DFT results

r2SCAN predicts that Li₂GaBO₄ (space group #82) has a volume of 8.9 Å³ per atom. r2SCAN predicts that VW₂N₃ (space group #155) has a resistivity from phonons at 300 K (in the basal plane) of 19.50 μΩ cm, a resistivity from phonons at 300 K (along c) of 15.45 μΩ cm, an electron-phonon coupling constant λ of 0.746 and an electrons' mean free path at 300 K of 3.973 nm. PBEsol gives RbTlIn₂Cl₄ (space group #10) a calculated smallest direct gap of 1.919 eV. SevenNet-l3i5 (machine-learned potential) predicts that BaPb₂SrO₄ (space group #123) has an elastic Debye temperature of 274.7 K. MACE-MPA-0 (machine-learned potential) predicts that VRhCo₄ (space group #216) has a shear modulus (Hill average) of 98.99 GPa, a Young's modulus (Hill average) of 259.1 GPa, an elastic constant C11 of 343.4 GPa, an elastic constant C12 of 166.8 GPa, an elastic constant C44 of 106.8 GPa and a Poisson's ratio (Hill average) of 0.309. rMS-RPBEl predicts that VAgZn₂ (space group #123) has a density of states within about 0.2 eV of the Fermi level of 0.531 states/eV per atom and a mean Fermi velocity of 4.313 10⁵ m/s. PET-OMat-S (machine-learned potential) gives Sn3PbSSe2Te (space group Pmm2) a highest zone-centre vibration of the computed cell of 181.3 cm⁻¹. PBEsol+D3 gives zinc-blende gallium nitride (space group #216) (-2% (110) biaxial strain) a calculated band gap of 1.68 eV. When unstrained GaN (cubic, F-43m) is measured, the band gap is 3.3 eV. HSEsol gives LuCo₂Ge₂ (space group #139) a volume of 14.6 Å³ per atom. PBEsol predicts that In₂HfO₅ (space group #63) has a transverse speed of sound in a polycrystal of 2.683 km/s and an elastic Debye temperature of 370.5 K. r2SCAN+D3(BJ)-ATM predicts that Hf₃CN₂ (space group #189) has a density of states within about 0.2 eV of the Fermi level of 0.633 states/eV per atom. HSE06 predicts that Ti₄Fe (space group #87) (at 6 GPa) has a volume of 14.7 Å³ per atom.